With PBEsol, we obtain for TaNbAsP (Imm2) (-3.6% biaxial strain in the (010) plane, other dimensions held) a mean distance to the closest neighbouring atom of 2.477 Å, a minimum first-shell coordination distance d_min of P of 2.445 Å and a distance from phosphorus to the furthest atom in its first coordination sphere of 2.491 Å.

With PBEsol, we obtain for WMoRu6 (P-6m2) (+3% biaxial strain in the (0001) plane, other dimensions held) a mean distance to the closest neighbouring atom of 2.695 Å, a minimum first-shell coordination distance d_min of W of 2.697 Å and a distance from tungsten to the furthest atom in its first coordination sphere of 2.801 Å.

Calculations on eta2-AlCu (+1.6% uniaxial strain along [100], other dimensions held) with PBEsol yield a mean distance to the closest neighbouring atom of 2.462 Å, a minimum first-shell coordination distance d_min of Cu of 2.404 Å and a distance from copper to the furthest atom in its first coordination sphere of 2.758 Å.

With PBEsol, we obtain for Sr2NiMoO6 (Fm-3m) (+4.5% shear strain between [001] and [110]) a mean distance to the closest neighbouring atom of 2.081 Å, a minimum first-shell coordination distance d_min of Ni of 1.997 Å and a distance from nickel to the furthest atom in its first coordination sphere of 1.998 Å.

Calculations on Au2Ag (P6_3/mmc) (on the lattice of Au2In) with PBEsol yield a mean distance to the closest neighbouring atom of 2.777 Å and an Ag-site bond length averaged over the 11 nearest neighbours of 2.950 Å.

With PBEsol, we obtain for SrSnBi2 (I4/mmm) (+1.6% uniaxial strain along [110], other dimensions held) a mean distance to the closest neighbouring atom of 3.419 Å, a minimum first-shell coordination distance d_min of Bi of 3.416 Å and a distance from bismuth to the furthest atom in its first coordination sphere of 3.637 Å.

With PBE, we obtain for a 2D sheet of GeBiSbTe4 (+4% uniaxial strain in its plane, at right angles to a shortest lattice vector, other dimensions held) a mean distance to the closest neighbouring atom of 3.025 Å, a thickness t measured between outermost atomic centres of 10.79 Å, a minimum first-shell coordination distance d_min of Te of 2.998 Å and a distance from tellurium to the furthest atom in its first coordination sphere of 3.281 Å.

Calculations on LaFeSi (P4/nmm) (-4.5% uniaxial strain along [001], other dimensions held) with PBEsol yield a mean distance to the closest neighbouring atom of 2.519 Å, a minimum first-shell coordination distance d_min of La of 2.954 Å and a distance from lanthanum to the furthest atom in its first coordination sphere of 3.249 Å.

Calculations on a 2D sheet of PtSe2 with PBEsol yield a mean distance to the closest neighbouring atom of 2.497 Å, a thickness t measured between outermost atomic centres of 2.593 Å, an a-axis length of 3.696 Å and a Se-site bond length averaged over the 3 nearest neighbours of 2.497 Å.

With rev-vdW-DF2, we obtain for Mn2PBr (P-6m2) (on the lattice of Cu2PBr) a mean distance to the closest neighbouring atom of 2.313 Å and a mean first-shell distance at the Mn site of 2.340 Å.

With PBE, we obtain for a 2D sheet of ZrSeS (on the lattice of SnSeS) a mean distance to the closest neighbouring atom of 2.623 Å, a thickness t measured between outermost atomic centres of 3.193 Å and a Zr-site bond length averaged over the 6 nearest neighbours of 2.649 Å.

Calculations on a 2D sheet of TiSnS4 (-2% biaxial strain in its plane) with PBE yield a mean distance to the closest neighbouring atom of 2.470 Å, a thickness t measured between outermost atomic centres of 2.962 Å, a minimum first-shell coordination distance d_min of Sn of 2.532 Å and a distance from tin to the furthest atom in its first coordination sphere of 2.601 Å.